Calculated properties

According to MS1, BeCdPb2As4 (beryllium cadmium lead arsenide) (space group I-4) has a density of states within about 0.2 eV of the Fermi level of 0.063 states/eV per atom.
At the DFT-HSE06 level, BeCd3S2Se2 (space group R3m) shows a calculated band gap of 1.82 eV.